Calculated properties

PET-OMAD-S (machine-learned potential) gives Ta₂ZrSi₂ [P4/mbm, no. 127] a volume per atom of 16.3 Å^3/atom.

LDA gives NiFePt₂Ca₄N₂ [I4/mmm, no. 139] a DOS within ~0.4 eV of EF of 0.497 states/eV per atom, an electron spin polarization in an energy window around EF of -21.12 % and a highest spin moment of any atom of 1.393 μ_B.

GFN1-xTB (tight binding) gives 1T-TiS₂ (+2% axial strain in the [112̄0] direction) (remark: doubtful: it relaxed to a cell whose proportions differ from the given one's by over 8%) a DOS within ~0.2 eV of EF of 1.745 states/eV per atom, a Fermi velocity averaged over the Fermi surface of 0.490 10⁵ m/s, an energy difference ΔE with respect to the unstrained lattice of 2.352 meV atom⁻¹ and a σ (uniaxial, tension positive) of 1.834 GPa.

HSEsol gives TiN [P6₃/mmc, no. 194] (NiAs-type before relaxation) (remark: doubtful: it includes the strain energy of another functional's geometry) an E − E_rocksalt of 231.3 meV atom⁻¹.

r2SCAN+D3(BJ) predicts that PtHfS₂Se₂ [P3m1, no. 156] has a density of 7.500 g/cm^3, an average nearest-neighbour interatomic distance of 2.509 Å, an a-axis length of 3.652 Å, a c-axis length of 11.42 Å and a mean distance between the hafnium site and the 6 closest atoms of 2.596 Å.

MACE-MPA-0 (machine-learned potential) gives tetragonal BaO2 [I4/mmm] (-0.75% uniaxial strain along [001]) an energy difference ΔE with respect to the unstrained lattice of 0.402 meV atom⁻¹ and a σ (uniaxial, tension positive) of -1.008 GPa.

SevenNet-l3i5 (machine-learned potential) predicts that PbSrF₆ [R3̄, no. 148] has a softest optical mode frequency at q = 0 (negative if unstable) of 61.73 cm⁻¹.

SevenNet-l3i5 (machine-learned potential) predicts that Pd₂Ti₂GeSi [R3m, no. 160] has an E_f of -0.63 eV atom⁻¹.

r2SCAN gives CsCl-type AlTi a volume per atom of 16.0 Å^3/atom.

r2SCAN gives GaNb [Cmcm, no. 63] a volume per atom of 16.5 Å^3/atom.

MACE-MPA-0 (machine-learned potential) predicts that HgInSe [P-6m2] has an elastic stiffness constant C44 of 2.38 GPa and a Voigt-Reuss-Hill Poisson ratio ν_VRH of 0.321.

PBEsol gives GaIn₄AsSb₄ [Imm2, no. 44] an incompressibility of 46 GPa.